amorphous In-Zn oxide (In:Zn = 1:2), O atom (of those within 4 Å) whose 1s level changes most at an O vacancy holding one H (charge -1; with two electrons trapped on metals) by HSE06 on r²SCAN geometries (remark: such values missed their lab check; a learned potential made the glass; most sites may ionize in a larger cell; some sites include a lasting rearrangement of the glass; most sites are probably less stable than at charge +1) => mean absolute nuclear quadrupole coupling constant C_Q of oxygen-17 across 24 sites 3.17 MHz, lowest absolute value of C_Q(¹⁷O) across 24 sites 1.48 MHz, max abs(C_Q) of ¹⁷O over 24 sites 5.62 MHz, variability (1 SD) in the magnitude of the ¹⁷O QCC (C_Q) across 24 sites 1.22 MHz, absolute value of C_Q(¹⁷O), averaged over the 3 sites with 2 In + 1 Zn coordination 4.95 MHz, absolute value of C_Q(¹⁷O), averaged over the 7 sites with 2 In + 2 Zn coordination 2.65 MHz